When Mg<sub>3</sub>Hf<sub>3</sub>Zr (P6<sub>3</sub>/m) is calculated with PET-MAD-S 1.6 (machine-learned potential), the E<sub>form</sub> is 0.08 eV per atom.

When FrInO<sub>2</sub> (I-42d) is calculated with DFT (PBEsol), the E<sub>form</sub> is -1.46 eV per atom.

When Pt4Cu5Ge (P-1) is calculated with r2SCAN+rVV10+SOC (remark: doubtful: it includes the strain energy of another functional's geometry), the E<sub>form</sub> is -0.21 eV per atom.

We ran MS0 on V<sub>2</sub>GaC (R-3m) (remark: doubtful: it includes the strain energy of another functional's geometry) and found that its E<sub>form</sub> is -0.44 eV per atom.

We ran WC on Mg<sub>2</sub>Cd<sub>2</sub>S<sub>3</sub>Se (Amm2) and found that its E<sub>form</sub> is -1.00 eV per atom.

When Y<sub>8</sub>Zn<sub>2</sub>In (C2/m) is calculated with HSE06 hybrid DFT (remark: doubtful: it includes the strain energy of another functional's geometry), the E<sub>form</sub> is -0.26 eV per atom.

When Zn<sub>5</sub>S<sub>2</sub>SeTe<sub>2</sub> (R3m) is calculated with DFT (PBEsol), the E<sub>form</sub> is -0.57 eV per atom.

When NbVO<sub>5</sub> (P4/nmm) is calculated with HSE06 hybrid DFT, the E<sub>form</sub> is -2.64 eV per atom.

When GaAl<sub>4</sub>As<sub>4</sub>Sb (I-4m2) is calculated with r2SCAN meta-GGA, the E<sub>form</sub> is -0.50 eV per atom.

When Fe<sub>4</sub>Ga<sub>2</sub>SnGe (I4/mmm) is calculated with MACE-MPA-0 (machine-learned potential) (remark: doubtful: it relaxed to a cell whose proportions differ from the given one's by over 8%), the E<sub>form</sub> is 0.07 eV per atom.

We ran WC on Sc<sub>3</sub>CuCd<sub>3</sub>Si<sub>2</sub> (P-62m) (remark: doubtful: it includes the strain energy of another functional's geometry) and found that its E<sub>form</sub> is -0.49 eV per atom.

When PuOs<sub>2</sub>Si<sub>2</sub> (I4/mmm) is calculated with DFT (PBEsol), the E<sub>form</sub> is -0.61 eV per atom.

We ran MACE-MPA-0 (machine-learned potential) on Ti2Si (P-62m) and found that its E<sub>form</sub> is -0.70 eV per atom.

When Y<sub>8</sub>GaSe<sub>4</sub>S<sub>3</sub> (R-3m) is calculated with HSE06 hybrid DFT, the E<sub>form</sub> is -1.95 eV per atom.

We ran r2SCAN meta-GGA on PbCd<sub>3</sub>Se<sub>2</sub>TeS (Fmm2) and found that its E<sub>form</sub> is -0.61 eV per atom.

When 12R-Ba<sub>4</sub>ZrRu<sub>3</sub>O<sub>12</sub> is calculated with HSE06 hybrid DFT (remark: doubtful: it includes the strain energy of another functional's geometry), the E<sub>form</sub> is -2.27 eV per atom.